DFT results

* In$_2$Al$_2$PAs$_3$ (P3m1, trigonal), (11-20) facet, 6.2 Å thick: HSE06 hybrid DFT calculated energy band gap 1.69 eV
* WInOBr$_4$ (P-1, triclinic): DFT-LDA calculated energy band gap 0.00 eV
* In$_2$GaTe$_2$Se (I4mm, tetragonal), (1 0 0) facet, 6.3 Å thick: HISS calculated energy band gap 0.00 eV
* ZrPtGe (Pnma, orthorhombic), (0 0 1) facet, 15.3 Å thick: mBEEF calculated energy band gap 0.00 eV